DFT results

When a pair made of a substitutional vanadium impurity at the Si site and the F interstitial in 4H-carborundum (4H polytype, charge -1, spin 1/2, on the hexagonal site of Si, about Cs symmetry, nucleus: F with 2 Si at 1.87 to 1.88 Å and 1 V at 1.89 Å, part of the defect, 1.89 Å from the atom with the most spin) is calculated with DD-PBE0 on HSE06 geometries (remark: a mean over unlike nuclei or directions), the isotropic ¹⁹F hyperfine coupling a is -3.02 MHz, the axial ¹⁹F hyperfine coupling b (A∥ = a + 2b) is 8.34 MHz and the net spin on the atom (in its Voronoi cell) is 0.013 electrons.